DFT results

Crystal	Symmetry	System	Functional	Remark	Result
BaKPO4(001) slab	#62	Ba termination above 2 O	r2SCAN	-	surface energy σ 0.6 J m⁻²
ZnLa2BaS5(112) slab	#140	a half-occupied layer of Zn2S2 termination above S, from the bulk band edges	r2SCAN	-	ionization potential 5.6 eV
C2H4CuN8O2(010) slab	#2	NH termination above N, from the bulk band edges	HSE06	-	EA 3.9 eV
Al4V2O9	P-3c1	(0001) surface, ending in V over 3 O, from the bulk band edges	HSE06	-	ionization potential 4.7 eV
Sn3BiS6	#11	-	r2SCAN+rVV10	-	area-normalized exfoliation energy 31.7 meV Å⁻²; E_exfoliation 89 meV per atom; monolayer density of states at the Fermi level 0.22 per eV per atom; monolayer work function 4.51 eV; monolayer thickness between outermost atomic centers 10.18 Å
Ga2BaGe2O8	#14	missing oxygen atom (VO), site 4e at 0.01 0.08 0.3	HSE06	further charges may be stable	E(2+/0) - E_VBM 2.34 eV; E_CBM - E(2+/0) 2.98 eV
alpha-quartz SiO2	#154	vacancy–fluorine defect pair (VSi–FO)	HSE06	v_Si(-3) may not be converged	binding energy of the complex (F_O^{•} + v_Si′′′ -> (F_O-v_Si)′′, positive = bound) 5.95 eV
chalcopyrite BeSiN2(102) slab	-	BeSiN2 termination above BeSiN2, from the bulk band edges	r2SCAN	-	ionization potential 7.2 eV
α-Si3N4	-	carbon at the silicon position (CSi), site 6c at 0.08 0.51 0	r2SCAN with HSE06 band edges	-	zero-phonon energy for hole capture at a centre of charge -1 4.39 eV; reorganization energy for hole capture by the q = -1 defect 1.10 eV; average phonon energy ⟨ħω⟩ for hole trapping at a defect of charge -1 74 meV; lower bound on the HR factor for hole capture at charge -1 14.9; ΔEb (classical, nonradiative hole capture, q = -1) 2.46 eV; photoluminescence peak energy for radiative recombination of a valence-band hole with the defect in charge state -1 3.29 eV
BN	-	interstitial oxygen diffusion, hexagonal, -2 charge state	RPA+ on HSE06's orbitals	this method missed its lab check	Em in the (0 0 1) plane 0.39 eV
CdI2-type HfS2	-	dysprosium at the hafnium position (DyHf), in the growth that favours it most	r2SCAN+rVV10 with HSE06 band edges	-	formation energy ΔEf with the Fermi level at the center of the bandgap 0.91 eV
laurite (RuS2)	-	(100) surface, S termination above Ru, from the bulk band edges	r2SCAN	-	EA 4.5 eV
V2MnAg2SrO8(001) slab	#15	a half-occupied layer of SrO2 termination above V, O, AgO, O, Mn, O, AgO, O, V, SrO2 and V, from the bulk band edges	HSE06	-	ionization potential 5.2 eV
AlPtY(001) slab	#62	Y termination above Pt	r2SCAN	-	half the trace of the surface stress tensor (tensile positive) 2.1 N/m
CdDyCsTe3(011) slab	#63	Cd termination above Te, from the bulk band edges	r2SCAN+rVV10	4f levels left out	ionization potential 4.9 eV
SrSi7N10	#7	silicon-on-nitrogen antisite defect (SiN), site 2a at 0.2 0.16 0.33	HSE06	further charges may be stable	E(0/−) - E_VBM 2.99 eV; E_CBM - E(0/−) 2.33 eV
SnVO(PO4)	P-1	(001) surface, ending in half a plane of SnO over O, from the bulk band edges	r2SCAN+U	-	EA 4.0 eV
Mg(NO3)2·2H2O(100) slab	#14	O termination above H	r2SCAN+rVV10	-	surface energy σ 0.2 J m⁻²
Sc2KF7	#65	potassium interstitial (K_i)	r2SCAN with HSE06 band edges	further charges may be stable	E(+/0) - E_VBM 6.82 eV; E_CBM - E(+/0) 1.52 eV
sulvanite-type VCu3Te4	-	iodine at the tellurium position (I_Te), in the growth that favours it most	r2SCAN+rVV10 with HSE06 band edges	further charges may be stable	formation energy ΔEf with the Fermi level at the center of the bandgap 1.27 eV
VMgBiO5	#14	missing bismuth atom (Va_Bi)	r2SCAN with HSE06 band edges	further charges may be stable	full width at half maximum of the emission band at 300 K for electron capture at charge -2 0.59 eV
SnCaSiO5(100) slab	#15	O termination above O and CaSnSiO	r2SCAN	-	calculated forbidden gap width at the crystal surface 2.96 eV
Ga2Ag2Te3Se	#5	iron at the gallium position (FeGa)	r2SCAN+rVV10 with HSE06 band edges	-	zero-phonon energy for hole capture at a centre of charge -1 0.71 eV; reorganization energy for hole capture by the q = -1 defect 0.06 eV; photoluminescence peak energy for radiative recombination of a valence-band hole with the defect in charge state -1 0.65 eV; emission FWHM at 300 K for hole capture in charge state -1 0.13 eV
Sn2MgO5	#63	aluminum at the magnesium position (AlMg)	HSE06	-	E(+/0) - E_VBM 3.55 eV; E_CBM - E(+/0) 0.05 eV